First-principles data

According to HSE06-D3(BJ)//r2SCAN+rVV10, the ligand transfer F* + Al(C2H5)3 → C2H5* + AlF(C2H5)2, which hands C2H5 to a top Al atom (originally bonded to 3 O and 3 F) on fluorinated α-Al₂O₃(0001) with 15.3 F/nm² (periodic surface cell, 1.37 nm² in area) (remark: r2SCAN+rVV10 missed its lab check on barriers; a surface atom is also pulled from its site; the product has a lower form) has an E_a,overall (largest rise from any state to a later one, incl. desorption) of 2.75 eV.
According to r2SCAN on HSE06 geometries, Al on La's site next to Ge on La's site in hexagonal La2O3 (space group P-3m1) (charge 0, spin 1/2, about C1 symmetry, nucleus: O with 5 La at 2.43 to 2.80 Å, 3.11 Å from the atom with the most spin, mean of 2 alike) (remark: this charge is never the stable one) has a ¹⁷O nuclear quadrupole coupling e²Qq/h of 0.97 MHz and a net spin within the atom's Voronoi cell of 0.038 electrons.
According to DFT-HSE06, Hf on Si's site near the interface of monoclinic HfO2(001) on amorphous SiO2 (0.9 Å into the amorphous SiO2 from interface 2, at a site bonded to 4 O) (remark: one site in one model; this method missed its lab check) has a VBM-referenced vertical level of monoclinic HfO₂, charge -1 to 0 of 4.17 eV, an E_relax after vertical transition (-1 → 0) of 1.41 eV and a configuration coordinate displacement ΔQ for the 0/-1 transition of 4.8 amu^½ Å.
According to LAK on r2SCAN geometries, a Zn atom (neighbours O at 1.88, 1.89, 2.06 and 2.49 Å; nearest metal Ga at 2.92 Å; 2.95 Å from the defect) at interstitial H (charge +1; as a hydroxyl; nearest metals Ga at 2.3 Å, Ga at 2.6 Å, In at 2.7 Å, Zn at 3.0 Å and Ga at 3.2 Å) in amorphous InGaZnO_x (In/Ga/Zn molar ratio 1/4/1) (remark: such values missed their lab check; a learned potential made the glass; the sign means little, as η is near 1) has a C_Q(⁶⁷Zn) of 44.4 MHz and a quadrupole asymmetry parameter η of 0.92.
At the DD-r2SCAN level, the hydrogen–tungsten complex (Hᵢ–W(Hf)) in HfZrO₄ (space group Pc) (total magnetization (μB): 1 for q = 0, 2 for q = -1, metastable minimum for q = 0) (remark: the host also self-traps holes; such values missed their lab check) shows a full width at half maximum of the emission band at 0 K for hole capture at charge -1 of 0.54 eV.
According to PBEsol + non-self-consistent spin-orbit coupling on rescaled r2SCAN geometries, an unsupported (0001) film with a thickness of 0.45 nm, made of Re (space group P6₃/mmc) (number of atomic layers: 2, T: 300 K, transport axis: [11-20]) (remark: not checked against measurements) has a ballistic Landauer conductance per width of 8.53 G₀/nm, an area-specific ballistic conductance G_bal/A of 1.49 ×10¹⁵ S/m², a ballistic conductance per area normalized to the bulk value of 1.53 and a σ/σ_bulk in the constant relaxation time approximation with τ = τ_bulk of 1.39.
At the HSE06-D3(BJ)//r2SCAN+rVV10 level, the reaction AlMe3 → AlMe2* + Me* (dissociative adsorption) on monolayer MoS2, with one top S in 16 missing (slab model with a 1.40 nm² lateral cell) (remark: not checked against measurements) shows a reactant adsorption energy (negative if bound) of -0.89 eV and an E_rxn at the most stable site found (product vs. separated reactants) of -0.22 eV.
At the DFT-r2SCAN level, a Si vacancy with added H near the interface of HfO₂ on Si(001) (in the silicon, 3.1 Å away from interface 1 with HfO₂, top (001) face) (remark: one site in one model; includes a wider rearrangement of the stack; not checked against measurements) shows a binding energy E_b vs. H_i located 7.9 Å into the Si (E_F at the Si CBM, positive = bound) of 2.19 eV.